Pd-doped Σ13 (320)[001] symmetric tilt grain boundary in fcc Cu (Cu-site substitution, d = 1.3 Å from the GB plane, GB area per solute 0.69 nm²) was studied in r²SCAN (remark: this method missed its lab check), where its E_seg vs. substitutional solute in bulk Cu (E_seg < 0: segregation favored) equals -0.09 eV. GaAs [F-43m] (in biaxial tension in (110), equal strains in the plane, free along its normal) was studied in r²SCAN, where its effective elastic constant of the slowest sound wave at a biaxial strain of 14% equals 12.0 GPa. Within RPBE at r2SCAN's lattice, the H–Si complex (H_i–Si_Zr) in monoclinic ZrO2 (charge state +1, C1 symmetry) is found to have a length of the defect's H-O bond of 0.994 Å, a H···A distance (A = nearest acceptor faced by the defect H, here O) of 1.691 Å and an average distance between the defect Si atom and 4 neighboring O atoms of 1.666 Å. The reaction Si-O + NH3 → Si-NH2 + H-O of one molecule with one Si-O bond in non-crystalline MgSiO3 (for one 1.65 Å Si–O bond chosen for a low-energy transition state, attacked Si bonded to 4 O, leaving O bonded to 1 Si and 2 Mg at 93° and 113° to that bond) was studied in rev-vdW-DF2 on r2SCAN+rVV10 geometries (remark: the same calculation in r2SCAN+rVV10 missed its lab check on reaction energies; a learned potential made the glass; other bonds change too; the search is unsure in glasses with a metal), where its reaction energy relative to the gas-phase molecule and the pristine glass (negative = exothermic) equals 0.60 eV. Within rev-vdW-DF2, *HCOO → *CO2 + *H on CO*-precovered Rh(111), 6.0 CO* nm⁻² (A = 1.01 nm²) (remark: this method missed its lab check on clean surfaces' barriers; the barrier may be too high, as the path starts above the reactants' lowest state) is found to have a reaction barrier measured from the adsorbed reactant of 1.25 eV, a reverse activation energy relative to the separately adsorbed products of 1.18 eV and a change in transition-state energy from the clean surface, with both energies relative to the gas of 0.33 eV. Within ωB97M-V/SMD//B3LYP-D4 with 12 explicit outer waters, the aqueous [WO2(C3H2O4)(OH)2]²⁻ ion (octahedral, singlet, ligand bound by 2 carboxyl O; ligand, in any protonation state: malonate) is found to have a total IAO charge of the explicit outer hydration shell of -0.34 e. Within HISS, a C dangling bond (backed by three Si, a C adatom over a second-layer C) near the interface of nitrided SiO2 on the polar faces of 4H-SiC (0.4 Å into the amorphous SiO2 from interface 1, the Si face, (0001), of 4H-SiC against nitrided SiO2) (remark: one site in one model; the same calculation in HSE06 missed its lab check) is found to have a (+1/0) charge transition level above the VBM of 4H-SiC of 2.89 eV. InGaZnO4:Nb (R3m, 11.1% substitution on the Zn site, [Nb] = 1.4×10²¹ cm⁻³) (host crystal with unmixed Ga and Zn layers at its undoped r2SCAN lattice constants, regularly spaced neutral dopants, without spin-orbit effects) was studied in r²SCAN (remark: not checked against measurements), where its valence-band shift ΔE_v relative to the undoped crystal, aligned at the host cores equals -0.207 eV, its remaining spectral weight at the top of the valence band equals 69 %, its Nb contribution to the valence band maximum equals 0.4 %, its valence-band-edge spin splitting ΔE_v (minority − majority) equals 0.005 eV, its dopant-induced CB edge shift (host-core reference) equals -0.014 eV and its retained spectral weight at the conduction band minimum (CBM) equals 98 %. Within rev-vdW-DF2, the formation of ScCl2* and CH3C(CH2)CH3* from Sc(CH3C(CH2)CH3)Cl2* on Al3Sc(111) terminated by both Al and Sc atoms (remark: this method puts whole depositions too far uphill) is found to have a reaction energy for separately adsorbed reactants and products of 0.41 eV. gaseous BiPh3 (name: triphenylbismuth) was studied in ωB97M-V//ωB97X-D3(BJ), where its contribution of carbon 2p atomic orbitals to the molecular orbital that loses an electron on vertical ionization equals 42 %, its contribution of bismuth 6p atomic orbitals to the molecular orbital that loses an electron on vertical ionization equals 42 %, its contribution of bismuth 6s atomic orbitals to the molecular orbital that loses an electron on vertical ionization equals 10 % and its root-mean-square radius of the orbital emptied on vertical ionisation equals 2.5 Å. the reaction RuO4(g) + 4 CH3OH(g) → Ru(s) + 4 HCHO(g) + 4 H2O(g) was studied in ωB97M-V with measured sublimation enthalpies (remark: this method missed its lab check), where its Δ_rH(298 K) equals -5.71 eV. Within harmonic transition-state theory on rev-vdW-DF2, the reaction HCl* → Cl* + H* on Ni/Si-terminated NiSi(111) (remark: this method missed its lab check on barriers) is found to have a base-10 logarithm of the forward reaction rate constant in s⁻¹ at 200 °C of 11.6, a base-10 logarithm of the forward reaction rate constant in s⁻¹ at 300 °C of 11.6, a base-10 logarithm of the forward reaction rate constant in s⁻¹ at 400 °C of 11.6, a log10 of the reverse reaction rate per site in s⁻¹ at unit coverages and 300 °C of -3.6 and a log10 γ at 300 °C, γ = reaction probability per gas-surface collision of -0.4. Within PBEsol, adsorbed Pt cluster of size n = 3 on Mo(110) (most stable cluster geometry obtained, surface reaction not included) (remark: the same calculation in r2SCAN+rVV10 missed its lab check) is found to have an average adatom–adatom binding energy per atom of the cluster, isolated-adatom reference (positive = attractive) of 0.14 eV, an energy cost of splitting off one atom as an isolated adatom of 0.29 eV and an E_f/atom, referenced to the bulk metal of -0.62 eV. Within LC-ωPBE-D3(BJ)/SMD//B3LYP-D4, germanium Ge-Ge bond oxidation (aqueous, oxidizer H2O2, cluster model GeF3-GeH3) (with 3 extra water molecules treated explicitly, 1 mol L⁻¹ etchant, oxidation via a multistep mechanism) (remark: this method missed its lab check) is found to have a ΔG_PC relative to isolated reactants (T = 25 °C) of -368.1 kJ mol⁻¹. the gas-phase DI process e⁻ + MoCl(CO) → 2e⁻ + MoCl⁺ + CO was studied in B2GP-PLYP-D3(BJ)//ωB97X-D3(BJ) (remark: not checked against measurements), where its thermodynamic energy threshold E_thr at 0 K equals 9.51 eV. Within RPBE//rev-vdW-DF2, TaNF3* decomposition to TaF3* + N* on the N termination of ε-TaN(10-11) is found to have a reaction barrier measured from the adsorbed reactant of 3.84 eV.